Computed values

We ran HSE06 hybrid DFT on NbW3 (No. 123) (remark: doubtful: it includes the strain energy of another functional's geometry) and found that its formation energy is -0.07 eV per atom.
When Ga2BAlN3As (No. 6) is calculated with MACE-MPA-0 (machine-learned potential), the formation energy is -0.50 eV per atom.
We ran HSE06 hybrid DFT on Au2ZnSnS3Te (Cm) (remark: doubtful: it includes the strain energy of another functional's geometry) and found that its formation energy is -0.26 eV per atom.
We ran optB88-vdW on ZrTi3S7Se (No. 156) and found that its formation energy is -1.60 eV per atom.
We ran HSE06 hybrid DFT on CdZn3S2Te2 (No. 6) and found that its formation energy is -0.71 eV per atom.
We ran optB88-vdW on Sr4Ag2N (I4/mmm) (remark: doubtful: it includes the strain energy of another functional's geometry) and found that its formation energy is -0.48 eV per atom.
When Ge3S2BrCl (No. 8) is calculated with r2SCAN-L (remark: doubtful: it includes the strain energy of another functional's geometry), the formation energy is -0.43 eV per atom.
We ran optPBE-vdW on ZrV5Ga2N2 (Amm2) and found that its formation energy is -0.73 eV per atom.
When HfZr3Pd2 (P4mm) is calculated with vdW-DF-cx, the formation energy is -0.51 eV per atom.
When Sc3RuCu2 (No. 123) is calculated with PET-OMat-S (machine-learned potential), the formation energy is -0.41 eV per atom.
We ran DFT-LDA on InAl3AsP3 (No. 38) (remark: doubtful: it includes the strain energy of another functional's geometry) and found that its formation energy is -0.47 eV per atom.
When Sn2Ge2Te5Se3 (No. 1) is calculated with r2SCAN meta-GGA (remark: doubtful: it relaxed to a cell whose proportions differ from the given one's by over 8%), the formation energy is -0.18 eV per atom.
When Y4AsP2Se (No. 10) is calculated with BEEF-vdW, the formation energy is -1.72 eV per atom.
When ScPtSn (P63mc) is calculated with WC (remark: doubtful: it includes the strain energy of another functional's geometry), the formation energy is -0.99 eV per atom.
We ran MACE-MPA-0 (machine-learned potential) on Ta2Pb (No. 63) and found that its formation energy is 0.38 eV per atom.
We ran r2SCAN meta-GGA on NaAg3ZrSe4 (No. 215) and found that its formation energy is -0.83 eV per atom.
When Cr3Si-type V3Ni is calculated with HSE06 hybrid DFT (remark: doubtful: it includes the strain energy of another functional's geometry), the formation energy is -0.13 eV per atom.
When LuNbS4 (No. 88) is calculated with r2SCAN+D3(BJ)-ATM (remark: doubtful: it includes the strain energy of another functional's geometry), the formation energy is -1.48 eV per atom.
When HfNbSnS6 (No. 146) is calculated with rVV10, the formation energy is -1.07 eV per atom.
We ran DFT-LDA on WNi2 (No. 191) and found that its formation energy is -0.09 eV per atom.
When Ta3W2 (No. 139) is calculated with HSE06 hybrid DFT, the formation energy is -0.08 eV per atom.
We ran rev-vdW-DF2 on Zn4BiTeSBr (No. 119) (remark: doubtful: it relaxed to a cell whose proportions differ from the given one's by over 8%) and found that its formation energy is -0.27 eV per atom.
We ran HSE06 hybrid DFT on ZnZrNi2 (No. 123) and found that its formation energy is -0.28 eV per atom.
When BaCu2 (No. 191) is calculated with DFT (PBEsol), the formation energy is 0.03 eV per atom.
We ran optB88-vdW on Ti2Sn3S10 (No. 164) (remark: doubtful: it includes the strain energy of another functional's geometry) and found that its formation energy is -0.89 eV per atom.
We ran r2SCAN meta-GGA on In4Au4BiSb3 (No. 215) and found that its formation energy is -0.07 eV per atom.
We ran r2SCAN+rVV10 on BaY2O4 (Cmcm) (remark: doubtful: it includes the strain energy of another functional's geometry) and found that its formation energy is -3.62 eV per atom.
When Pb2GeSi9 (P3m1) is calculated with OFR2, the formation energy is 0.23 eV per atom.
When Bi4O2S2TeSe (Cm) is calculated with rVV10, the formation energy is -0.67 eV per atom.
We ran r2SCAN+SOC on Sr2Ca2Mg2P2BiSb (No. 8) and found that its formation energy is -1.13 eV per atom.
We ran HSE06 hybrid DFT on WRuCu2 (No. 40) (remark: doubtful: it includes the strain energy of another functional's geometry) and found that its formation energy is 0.29 eV per atom.
When Ga6PNSb4 (No. 21) is calculated with SG4, the formation energy is 0.01 eV per atom.